Computed values

InO6PuSr2 (space group P21/c) was studied in r2SCAN+U, where its magnetic moment equals 0.3 Bohr magnetons per atom.